formula & symmetry & case & method & remark & result \\
\hline
ScFe$_{4}$As$_{2}$(001) surface & P4$_{2}$/mnm & 9.3 Å film & DFT-HSE06 & doubtful & WF 4.14 eV \\
Pt$_{2}$TiPdSiGe & P4mm & - & MVS & - & density of states within about 0.4 eV of the Fermi energy 0.621 states/eV per atom \\
Pb$_{2}$Sn$_{4}$S$_{3}$Se$_{3}$(10$\bar{1}$0) surface & P$\bar{3}$m1 & 7.2 Å film & DFT-r2SCAN & - & average nearest-neighbour interatomic distance 2.707 Å; vertical distance between the film's topmost and bottommost nuclei 6.358 Å; separation of the closest pair of atoms 2.623 Å \\
Fr$_{2}$LuAgBr$_{6}$ & Fm$\bar{3}$m & neutral H$_{i}$, 30-atom cell & r2SCAN+D3(BJ)-ATM & - & total magnetic moment per cell 1 μ_B; highest spin moment of any atom 0.801 μ_B \\
Ga$_{2}$GeS(110) surface & I$\bar{4}$2d & 7.9 Å film & DFT-PBEsol & - & electron affinity χ 4.01 eV \\
BaAgSb & - & (100) film, about 7 Å thick (on the ordered crystal's own axes) & DFT-HSE06 & - & theoretical E$_{g}$ 0.00 eV \\
SrAg$_{4}$Ge$_{2}$(100) surface & Cmmm & 11.0 Å film & PET-OMat-S (machine-learned potential) & - & surface energy per unit area 0.80 J/m^2 \\
Ta$_{3}$AsP$_{2}$(11$\bar{2}$0) surface & P$\bar{6}$m2 & 5.0 Å film & DFT-r2SCAN & - & average nearest-neighbour interatomic distance 2.525 Å; vertical distance between the film's topmost and bottommost nuclei 4.134 Å; separation of the closest pair of atoms 2.497 Å \\
MgZrRh & Pnma & Pd$_{Rh}$, 1 in 8 & DFT-r2SCAN & - & unit-cell parameter a 5.659 Å; b-axis lattice constant 4.733 Å; c lattice constant 8.198 Å; average bond length at the dopant site (8 nearest neighbors) 2.852 Å; ΔV/V (per-atom volumes) 0.735 % \\
TaMn$_{2}$Co$_{3}$ & Cmmm & - & DFT-PBEsol & - & net spin moment 1.62 μB/atom \\
ZnInSn(110) surface & F$\bar{4}$3m & 18.6 Å film & WC & - & density of states within about 0.2 eV of the Fermi energy 0.461 states/eV per atom \\
Sr2MgAu & P4/mmm & (110) surface, 10.8 Å film & DFT (LDA) & doubtful: it includes the strain energy of another functional's geometry & surface energy per unit area 0.60 J/m^2 \\
Pd2AsTe & P-6m2 & (11-20) surface, 6.0 Å film & WC & - & density of states within about 0.2 eV of the Fermi energy 0.508 states/eV per atom \\
La$_{2}$Pd$_{4}$P$_{3}$ & C2 & neutral Va$_{P}$ (6-fold site), 36-atom cell & DFT-HSE06 & - & density of states within about 0.4 eV of the Fermi energy 0.240 states/eV per atom \\
Sc$_{2}$CoAs & Amm2 & Zn$_{As}$, 1 in 6 & DFT-r2SCAN & - & substitutional energy 2.54 eV \\
FeCo$_{3}$ & P4/nmm & neutral Va$_{Fe}$, 32-atom cell, Fe-rich & DFT-r2SCAN & - & formation energy E$_{f}$ 2.52 eV \\